According to r2SCAN, the silicon adatom on the C49 TiSi₂(001) face terminated by both silicon and titanium (ideal cut) (remark: not checked against measurements; this ideal face wouldn't be stable in equilibrium) has a Vineyard frequency prefactor, [100] crossing hop of 88 THz and an imaginary frequency at the top of the migration barrier across [100], given as a positive number of 2.5 THz.
According to r2SCAN, the Si monovacancy on the Si termination of MnP-type IrSi(011) (ideal cut, lowest-energy termination) (remark: not checked against measurements; the perfect crystal would probably distort at 0 K; a lower path may exist; the crystal distorts easily, so it may depend on the cell) has a hop-rate prefactor along [100] (Vineyard, harmonic approximation) of 75 THz and an imaginary frequency at the top of the migration barrier along [100], given as a positive number of 2.7 THz.
According to r2SCAN, the Cu adatom on Al/Cu-terminated θ-CuAl2(101) (top atoms shifted to the lowest form found in the cut's own cell) (remark: not checked against measurements; its lowest form is Cu on Al's site plus Al adatom; a lower path may exist; this form of the face wouldn't be stable in equilibrium; the path runs obliquely to this direction) has a Vineyard frequency prefactor, [1̄1̄1] crossing hop of 11 THz and an imaginary frequency at the top of the migration barrier across [1̄1̄1], given as a positive number of 1.0 THz.